Computed values

TASK on r²SCAN geometries run on P-site-doped GaP (F-43m) with 7.7×10²⁰ C atoms per cm³ (3.12% of that sublattice), periodic dopants in the neutral charge state, lattice vectors of the r2SCAN-relaxed undoped host, spin-orbit effects omitted (remark: the same calculation in HSE06 missed its lab check) finished: optical effective mass of the undoped host at the same hole concentration in the rigid-band approximation = 0.436 m₀, unscreened plasmon energy of the undoped host at matched hole density in the rigid-band approximation (RBA) = 1.56 eV
HISS run on N vacancy with added H near the SiO2/GaN(1-100) interface, located in GaN, interface 1 at a distance of 0.5 Å (remark: one site in one model; the passivant doesn't stay bonded at the defect; includes a wider rearrangement of the stack; its depth differs with its charge; the same calculation in HSE06 missed its lab check) finished: +4/+2 trap level above the GaN valence band edge = 1.22 eV